{"compound": "BaIrPb", "space_group": "P4/nmm", "method": "OFR2", "reflectance (589 nm) [%]": 50.87, "refractive index at a wavelength of 589 nm": 2.472, "k at 589 nm": 2.841, "refractive index at a wavelength of 193 nm": 1.180, "k at 193 nm": 1.944}
{"compound": "spinel ZnGa2O4", "space_group": "Fd-3m", "method": "HSE06+BSE", "reflectance (589 nm) [%]": 11.08, "refractive index at a wavelength of 589 nm": 1.998, "experimental value": "refractive index = 1.948 (spinel, single crystal, at 600 nm, ellipsometry)"}